Simulation summary

Crystal, Case, Theory, Remark, Impurity segregation energy with respect to the substitutional position in bulk Rh (negative = attractive) [eV]
W at the Σ9 symmetric tilt grain boundary with [1-10] tilt axis and (221) habit plane in fcc Rh, "substitutional at a Rh site 1.7 Å from the GB plane, one solute per 0.87 nm²", DFT (r2SCAN), this method missed its lab check, 0.22